polar orthorhombic Hf0.5Zr0.5O2 with Ce substituting for 6.25% of the cations, clamped to the polar phase's (001) plane at +3% biaxial strain, in its own lowest orientation, one quasi-random Hf15Zr15Ce2O64 cell; r²SCAN+rVV10; cell volume normalized per cation site 35.24 Å³; (σxx + σyy)/2 with z along the plane normal, tensile positive 8.8 GPa
reaction Si3H8* → SiH3SiH2SiH2* + H* on Si-terminated NbSi2(10-12) precovered with 3.9 N(CH3)2 per nm², 1.53 nm² cell; r²SCAN+rVV10//rev-vdW-DF2 (remark: the same calculation in rev-vdW-DF2 missed its lab check on clean surfaces' barriers; the surface itself rearranges; the layer rearranges into a higher form than its reference, and a lower one may exist; it binds differently on the clean surface; the top lies below the separated reactants or products); change in apparent activation energy relative to the clean surface, both measured from the gas phase 1.03 eV
decomposition of surface-bound Rh(CH2CHCH2)(CO)2 to surface-bound Rh(CH2CHCH)(CO)2 and H on Rh(111) with 7.9 coadsorbed O atoms per nm², 1.01 nm² cell; harmonic transition-state theory on r²SCAN+rVV10//rev-vdW-DF2 (remark: the same calculation in rev-vdW-DF2 missed its lab check on clean surfaces' barriers; the layer rearranges into a higher form than its reference, and a lower one may exist; the barrier may be too high, as the path starts above the reactants' lowest state; the search may have missed a lower arrangement of the layer; the slab's lower magnetic state isn't used; may be too fast, as any rise to the separated fragments isn't counted); log10 of the forward rate constant in s⁻¹ at 200 °C -2.3; log10 of the forward rate constant in s⁻¹ at 300 °C 0.4; log10 of the forward rate constant in s⁻¹ at 400 °C 2.4
bare amorphous HfO2, surface Hf atom (bonded to 5 O, and to O of the adsorbate; 2.0 Å below the adsorbate-free surface's top heavy atom) beside intact adsorbed EtOH, coverage 0.84 per nm²; r²SCAN ΔSCF on r²SCAN+rVV10 geometries (remark: its lab check passed, but had no case like this; one small patch, and a learned potential made the glass; its calibration, in a metal, may not carry over; at best metastable, as a reacted form is lower; less sure for a transition metal in a compound); Hf 4f7/2 core-level binding energy (CLBE, from the surface's pre-adsorption vacuum level, aligned to one measured peak) 21.89 eV
threefold-coordinated Ga with a dangling bond, bonded to two As and one O, near the interface of Al2O3 on the Ga-terminated GaAs(001) surface, 0.8 Å into the GaAs from interface 1, the upper cation-terminated (001) face of GaAs against Al2O3, total charge 0, reaction: among the atoms of Ga• + HF, a step that breaks As-Ga, Al-O and F-H and forms Al-F; LC-ωPBE (remark: one path at one site in one model; a more direct path may be much lower; an end point may not be fully relaxed; not checked against measurements); ETS − EIS 0.11 eV; reverse activation energy 1.30 eV
ditantalum nitride (Ta2N) (P-3m1), free-standing 1.02 nm diameter [0001] nanowire, 30 atoms per repeat, as Ta20N10, 300 K, current along the wire; PBEsol + non-self-consistent spin-orbit coupling on rescaled r²SCAN geometries (remark: not checked against measurements; functionals differ widely on its moments; run without spin, though it may be magnetic); ballistic conductance Gb 2.67 G₀; ballistic conductance per unit cross-sectional area 0.255 ×10¹⁵ S/m²; ballistic conductance per unit area relative to bulk 0.297; (σ/τ)/(σ/τ)_bulk at equal constant τ 0.0355
vacant Al site close to the coherent, pseudomorphic Al0.5Ga0.5N/GaN(0001) interface, 1.6 Å into the Al0.5Ga0.5N from interface 1, the Ga face, (0001), of GaN against Al0.5Ga0.5N, at a site bonded to 4 N, Fermi level at the VBM of GaN, against fcc Al; HISS (remark: one site in one model; the defect moves or rebonds away from this site; a hybrid's energy for a metal is a doubtful reference; not checked against measurements); E_form(q = +4) 6.16 eV; E_form(q = +3) 6.58 eV
bare WC(0001), ending in W, ordered monolayer of the phosphonic acid C18H39O3P (R-PO(OH)2 → RPO3H* + ½ H2, R = octadecyl), 4.55 molecules per nm², 1 per cell; optB88-vdW on rev-vdW-DF2 geometries (remark: not checked against measurements); average reaction energy per adsorbate (uncoated surface and gas as reference, negative = favourable) -5.12 eV
antipolar Pbca phase of Hf0.5Zr0.5O2, clamped to the polar phase's (011) plane at -3% biaxial strain, in its own lowest orientation, one quasi-random Hf16Zr16O64 cell; r²SCAN+rVV10 (remark: not checked against measurements); pseudocubic lattice parameter, shortest axis 5.025 Å; median of the three pseudocubic lattice parameters 5.052 Å; longest pseudocubic lattice parameter 5.093 Å
gaseous SbOF2, name: difluorooxoantimony; binary-encounter-Bethe (BEB) theory on G0W0 levels//ωB97X-D3(BJ) (remark: not checked against measurements); total EI cross section (100 eV) 7.39 Å²; total EI cross section (200 eV) 6.44 Å²; total EI cross section (500 eV) 4.09 Å²; total EI cross section (1000 eV) 2.56 Å²
beta-gallium(III) oxide (C2/m), oxygen vacancy neighboring nitrogen at the oxygen position, on the O site with 4 Ga neighbours at a mean 2.01 Å and the O site with 3 Ga neighbours at a mean 1.87 Å, net spin 0 μB at charge +3 and 1 μB at charge +2; DD-r²SCAN (remark: a lower electronic state was found; the pair isn't bound at some charges; the host also self-traps holes; such barriers missed their lab check, and real ones can be far lower); ΔEb for hole capture, q = +2 (classical, from potential energy curves along the configuration coordinate) 0.28 eV
C on Si's site near the interface of SiO2 on the polar faces of 4H-SiC (model 3), 3.2 Å into the 4H-SiC from interface 1, the Si face, (0001), of 4H-SiC against SiO2, at a site bonded to 4 C; HSE (remark: one site in one model; this method missed its lab check; includes rebonding); E_vert(-1 → 0) − EV in 4H-SiC 2.03 eV; structural relaxation energy after vertical charging, q = -1 to q = 0 0.91 eV; ΔQ (0/-1) 6.9 amu^½ Å
dinickel silicide (Ni2Si) (Pnma), tin interstitial; RPBE on r²SCAN geometries (remark: not checked against measurements; it pushes an atom of Si off its site); solution energy of Sn relative to bulk Sn 4.72 eV
diamond cubic Si (Fd-3m), Sn on Si's site next to interstitial Cu, net spin 0 μB at charge +1 and 1 μB at charge 0; HISS (remark: depends on the cell's size; such values missed their lab check); luminescence band width at 0 K for capture of an electron by the defect with charge +1 0.04 eV; emission bandwidth at 0 K for hole capture by a center of charge 0 0.04 eV
atomic H on acac-precovered Mo(321) (1.8 acac/nm²), 1.67 nm² cell, acac: acetylacetonate; r²SCAN+rVV10//rev-vdW-DF2 (remark: the same calculation in rev-vdW-DF2 missed its lab check on clean surfaces; the layer has a lower arrangement that the search missed; the clean surface's cell may differ in width); adsorption energy penalty vs. the clean surface (positive = weaker binding) -0.21 eV
OH-terminated 4H-SiC(0001), one OH per outermost Si atom, ordered monolayer of the silanetriol C7H10O3Si (O-H* + R-Si(OH)3 → O-Si(OH)2R* + H2O, R = benzyl); r²SCAN+rVV10 on rev-vdW-DF2 geometries (remark: not checked against measurements; on the hexagonally stacked one of this polytype's two terraces; the silanes aren't cross-linked; a small difference, which magnifies errors); grafting energy per additional molecule between grafting densities of 3.49 and 4.07 nm⁻² (negative = favourable) -0.2 eV; grafting energy per additional molecule between grafting densities of 4.07 and 4.88 nm⁻² (negative = favourable) 3.3 eV
amorphous In-Ga-Zn oxide (In:Ga:Zn = 4:1:1), In atom (neighbours O at 2.13, 2.14, 2.14 and 2.15 Å; H at 1.85 Å; nearest metal In at 3.28 Å; 1.85 Å from the defect) at interstitial H (charge -1; as H on metal; nearest metals In at 1.8 Å, In at 2.1 Å, Zn at 3.0 Å, In at 3.1 Å and In at 3.4 Å); LAK on r²SCAN geometries (remark: such values missed their lab check, which had only other elements; a learned potential made the glass; usually not the lowest form at this charge); C_Q(¹¹⁵In) 206 MHz; asymmetry ηQ of the quadrupole coupling tensor 0.48
amorphous multicomponent oxide with In, Ga and Zn cations in a mole ratio of 5:1:6, In atom (bonded to 5 O; 3.41 Å from the defect) at interstitial H (charge -1; as H on metal; nearest metals Zn at 1.6 Å, Zn at 1.9 Å, In at 2.0 Å, Zn at 2.2 Å and In at 3.4 Å); r²SCAN (remark: not checked against measurements; a learned potential made the glass; usually not the lowest form at this charge; without the cell's charged background, about 0.2 eV higher per unit of positive charge; with the core hole its sign may differ); initial-state In 1s core-level binding energy shift relative to the In average in the defect-free film 0.17 eV; ΔEB(In 1s, initial state) with respect to the same site in the defect-free cell 0.11 eV
reaction Hf(CH3O)(MeCp)2(CH3)(NH)* + H* → Hf(CH3O)(MeCp)2(NH)* + CH4* on Hf/N-terminated HfN(100); optB88-vdW//rev-vdW-DF2 (remark: this method puts whole depositions too far uphill); ΔrE for separately adsorbed species -0.63 eV
cubic scandia (Ia-3), cadmium at the scandium position, on the 8a site with 6 O neighbours at a mean 2.12 Å; HSE (remark: this charge state isn't settled); shortest Cd–O bond length, q = +1 2.17 Å; Cd displacement from the ideal lattice site, charge state +1 0.00 Å; shortest Cd–O bond length, q = -1 2.28 Å; Cd displacement from the ideal lattice site, charge state -1 0.00 Å
amorphous Ga-Zn-O with Ga:Zn = 5:1, Ga atom (bonded to 5 O at 1.85 to 2.07 Å) (the lower in coupling of 2 such), defect-free, quenched sample 6; HSE06 on r²SCAN geometries (remark: such values missed their lab check; a learned potential made the glass); ⁷¹Ga quadrupolar coupling constant C_Q -20.0 MHz
α-cristobalite SiO2(101) with 4.9 single silanols per nm², band of the rock of CH3 bonded to Si (the higher in wavenumber of 2 such; 4 modes per cell) at the reacting site after the step O-H* + SiMe3(NC4H8) → O-SiMe2(NC4H8)* + CH4, 1.6 nm² cell; GGA-PBEsol (remark: not checked against measurements; the product may have lower forms; rough, from few k-points); infrared intensity per cell, sum of the two in-plane polarizations 330 km/mol
clean GaP(001)-(2×4) in the mixed-dimer model, reaction Al(CH3)3(g) → Al(CH3)2* + CH3* (dissociative adsorption; Al(CH3)2 goes to the P atom and CH3 to the Ga atom) at the two atoms of one dimer (bare Ga and bare P), 2.36 nm² cell; rev-vdW-DF2//r²SCAN+rVV10 (remark: not checked against measurements); E_ads of the unreacted molecule (negative = bound) -1.10 eV; reaction energy ΔE, separated reactants → product -1.19 eV
amorphous In-Ga-Zn oxide (In:Ga:Zn = 1:3:2), O atom (bonded to 1 In and 3 Zn; to 1 In and 2 Zn without the defect; 2.93 Å from the defect) at interstitial H (charge -1; as a hydroxyl; nearest metals Ga at 2.3 Å, Zn at 2.5 Å, Zn at 3.0 Å, In at 3.2 Å and Zn at 3.4 Å); HSE06 on r²SCAN geometries (remark: such values missed their lab check; a learned potential made the glass; metals trap two of the electrons, and in HSE06 such forms are almost never as stable as charge +1); C_Q(¹⁷O) -2.98 MHz